[r²SCAN] Ba3 La1 O4 (P-1, #2): lattice constant a = 3.810 angstrom, lattice parameter b = 6.657 angstrom, lattice parameter c = 6.680 angstrom
[PBEsol+SOC] zinc-blende AlAs (F-43m), Fe substituting for Al, 1 in 27: total spin moment m_s of the cell = 4.955 μB, maximum local spin moment = 3.388 μB, largest absolute orbital contribution to an atom's magnetic moment = 0.083 μB
[r²SCAN] Au7 Zn1 (Fm-3m, #225), point defect Li_Zn, substitution level 1/4: average DOS within approximately ±0.4 eV of the Fermi level = 0.291 states/eV per atom
[r²SCAN] CoGe (Pnma), (100) surface, 5.4 Å film (remark: doubtful: the cells may be in different spin or electronic states, so their differences needn't come from the stated change): net spin moment = 0.72 μB per atom
[r2SCAN+D3(BJ)] Hf4 S3 Se3 Te2 (Cm, #8): lattice constant a = 26.08 angstrom, lattice parameter b = 3.752 angstrom, lattice parameter c = 6.501 angstrom
[HISS+SOC] BaCaAs2 (P-6m2), (11-20) surface, 9.4 Å film (remark: doubtful: it includes the strain energy of another functional's geometry): specific surface energy = 0.80 J/m^2
[LDA] Pt1 S6 Sn2 (C2/m, #12), two-dimensional structure, 2-layer: CBM depth below vacuum = 5.13 eV
[r2SCAN+SOC] Th3P4-type La3Se4, point defect Br_Se, substitution level 1/16 (remark: doubtful: it includes the strain energy of another functional's geometry): ΔE_sub = 0.91 eV